Calculated properties

[r2SCAN with HSE06 band edges] Ge(111)/LaPb₃ interface (remark: this method failed its lab check): n-SBH = 0.44 eV, p-SBH = 0.21 eV